Computed values

## Se (selenium) (space group C2/m)
LDA (VWN) results
remark: doubtful: it includes the strain energy of another functional's geometry
relative energy vs. the P3121 polymorph: 74.04 meV atom⁻¹